Simulation summary

The (11-21) surface plane of LaPtIn (P-62m) was studied in learned potential, on a structure that it relaxed and DFT didn't, where its E_ads(H) (MLIP relaxation and energy) equals -0.48 eV, its adsorption energy E_ads of CH3 (structure optimized and energy computed with a machine-learning interatomic potential) equals 0.33 eV and its MLP-predicted Ead of H minus that of CH3 on the MLP-relaxed structure equals -0.81 eV.
The (001) surface plane of CeFeCoGe2 (I-4m2) was studied in learned potential, on a structure that it relaxed and DFT didn't, where its E_ads(H) (MLIP relaxation and energy) equals -0.16 eV, its E_ads(N) (MLIP relaxation and energy) equals -0.54 eV and its MLIP adsorption energy difference (H minus N) at MLIP-optimized geometries equals 0.38 eV.
Within learned potential, on a structure that it relaxed and DFT didn't, the (010) surface plane of CuGa (C2/m) is found to have an E_ads(H) (MLIP relaxation and energy) of -0.11 eV, an adsorption energy E_ads of CH3 (structure optimized and energy computed with a machine-learning interatomic potential) of 0.67 eV and a MLP-predicted Ead of H minus that of CH3 on the MLP-relaxed structure of -0.78 eV.
Within learned potential, on a structure that it relaxed and DFT didn't, the (100) surface plane of LaRh2P2 (P4/nmm) is found to have an E_ads(H) (MLIP relaxation and energy) of -0.42 eV, an adsorption energy E_ads of CH3 (structure optimized and energy computed with a machine-learning interatomic potential) of 0.35 eV and a MLP-predicted Ead of H minus that of CH3 on the MLP-relaxed structure of -0.76 eV.
Within PET-MAD, on a structure that it relaxed and DFT didn't, the (001) surface plane of PtPb4 (P4/nbm) is found to have an E_ads(H) (MLIP relaxation and energy) of 0.43 eV.
Within learned potential, on a structure that it relaxed and DFT didn't, the (0001) surface of CuIn (P6/mmm) is found to have an E_ads(H) (MLIP relaxation and energy) of -0.13 eV, an adsorption energy E_ads of CH3 (structure optimized and energy computed with a machine-learning interatomic potential) of 1.09 eV and a MLP-predicted Ead of H minus that of CH3 on the MLP-relaxed structure of -1.22 eV.
Within learned potential, on a structure that it relaxed and DFT didn't, the (001) surface plane of Nd2Ni2Ga (Immm) is found to have an E_ads(H) (MLIP relaxation and energy) of -0.45 eV, an adsorption energy E_ads of CH3 (structure optimized and energy computed with a machine-learning interatomic potential) of 0.13 eV and a MLP-predicted Ead of H minus that of CH3 on the MLP-relaxed structure of -0.58 eV.
Within learned potential, on a structure that it relaxed and DFT didn't, the (110) surface plane of Cu2MnIn (Fm-3m) is found to have an E_ads(H) (MLIP relaxation and energy) of -0.33 eV.
Within PET-MAD, on a structure that it relaxed and DFT didn't, the (0001) surface plane of Ru2RhP2 (P-3m1) is found to have an E_ads(H) (MLIP relaxation and energy) of -0.04 eV, an E_ads(S) (MLIP relaxation and energy) of -0.97 eV and a MLIP adsorption energy difference (H minus S) at MLIP-optimized geometries of 0.93 eV.
The (0001) surface plane of Ni3Zn2Ge2 (R-3m) was studied in PET-MAD, on a structure that it relaxed and DFT didn't, where its E_ads(H) (MLIP relaxation and energy) equals -0.13 eV, its adsorption energy E_ads of CH3 (structure optimized and energy computed with a machine-learning interatomic potential) equals 0.36 eV and its MLP-predicted Ead of H minus that of CH3 on the MLP-relaxed structure equals -0.49 eV.
The (11-21) surface of NdNiIn (P-62m) was studied in learned potential, on a structure that it relaxed and DFT didn't, where its E_ads(H) (MLIP relaxation and energy) equals -0.74 eV, its E_ads(N) (MLIP relaxation and energy) equals -0.86 eV and its MLIP adsorption energy difference (H minus N) at MLIP-optimized geometries equals 0.12 eV.
The (02-21) surface plane of Ir3S8 (R-3) was studied in learned potential, on a structure that it relaxed and DFT didn't, where its E_ads(H) (MLIP relaxation and energy) equals -0.97 eV, its E_ads(S) (MLIP relaxation and energy) equals -1.17 eV and its MLIP adsorption energy difference (H minus S) at MLIP-optimized geometries equals 0.19 eV.
The (10-11) surface plane of pyrite-type Ir3Te8 (R-3) was studied in learned potential, on a structure that it relaxed and DFT didn't, where its E_ads(H) (MLIP relaxation and energy) equals -0.79 eV, its E_ads(S) (MLIP relaxation and energy) equals -0.27 eV and its MLIP adsorption energy difference (H minus S) at MLIP-optimized geometries equals -0.52 eV.
The (0001) surface plane of ZrCu2P2 (P-3m1) was studied in learned potential, on a structure that it relaxed and DFT didn't, where its E_ads(H) (MLIP relaxation and energy) equals 0.73 eV, its adsorption energy E_ads of CH3 (structure optimized and energy computed with a machine-learning interatomic potential) equals 1.28 eV and its MLP-predicted Ead of H minus that of CH3 on the MLP-relaxed structure equals -0.56 eV.
Within learned potential, on a structure that it relaxed and DFT didn't, the (021) surface plane of TiP4 (C2/c) is found to have an E_ads(H) (MLIP relaxation and energy) of -0.35 eV, an adsorption energy E_ads of OH (structure optimized and energy computed with a machine-learning interatomic potential) of -1.13 eV and a MLP-predicted Ead of H minus that of OH on the MLP-relaxed structure of 0.78 eV.
The (110) surface plane of VCr3B4 (Cm) was studied in learned potential, on a structure that it relaxed and DFT didn't, where its E_ads(H) (MLIP relaxation and energy) equals -0.60 eV, its adsorption energy E_ads of OH (structure optimized and energy computed with a machine-learning interatomic potential) equals -0.72 eV and its MLP-predicted Ead of H minus that of OH on the MLP-relaxed structure equals 0.11 eV.
Within learned potential, on a structure that it relaxed and DFT didn't, the (111) surface plane of cubic Laves phase GdNi2 is found to have an E_ads(H) (MLIP relaxation and energy) of -0.83 eV, an E_ads(N) (MLIP relaxation and energy) of -1.45 eV and a MLIP adsorption energy difference (H minus N) at MLIP-optimized geometries of 0.62 eV.
The (0001) surface of TiNi2P2 (P-3m1) was studied in learned potential, on a structure that it relaxed and DFT didn't, where its E_ads(H) (MLIP relaxation and energy) equals -0.06 eV, its adsorption energy E_ads of OH (structure optimized and energy computed with a machine-learning interatomic potential) equals 0.32 eV and its MLP-predicted Ead of H minus that of OH on the MLP-relaxed structure equals -0.37 eV.